First-principles data

Crystal  Method  Remark  Activation barrier from the separately adsorbed reactants [eV]
reaction of adsorbed cyclo[CCCH2CH2CHCHCH2CH2] with adsorbed O to adsorbed cyclo[CCCH2CH2CCHCH2CH2] and OH on Ir(100)  r2SCAN+rVV10//rev-vdW-DF2  the same calculation in rev-vdW-DF2 missed its lab check  1.08